A two-dimensional structure of NbS$_2$I$_2$ was studied in DFT-r2SCAN, where its ionisation energy equals 5.8 eV. Within DFT-PBEsol, a two-dimensional structure of Sn$_3$V$_2$O$_8$ (+2.4% biaxial strain in its plane) is found to have an ionisation energy of 5.7 eV.